First-principles data

## Mo₃TaC₄ [#221]
PBEsol results
remark: doubtful: the cell and its end members may not have kept one structure
energy of mixing ΔE_mix (reference states: TaC and MoC, both in space group Fm3̄m): 4.824 meV per atom

## MoTa₃C₄ [#221]
MS-B86bl results
remark: doubtful
energy of mixing ΔE_mix (reference states: TaC and MoC, both in space group Fm3̄m): -5.345 meV per atom